Computed values

We ran r²SCAN on monoclinic TlIn₂N₃O₆ (C2) and found that its me* is 0.95 mₑ.